Computed values

- (010) orthorhombic GeMgN2 surface (space group Pna21, #33), 13.2 Å slab: PBEsol ionisation energy 5.54 eV
- ordered WSe1.5S0.5 (space group Cm, #8), two-dimensional structure, layer count 2: r2SCAN+D3(BJ) (remark: doubtful) ionisation energy 5.50 eV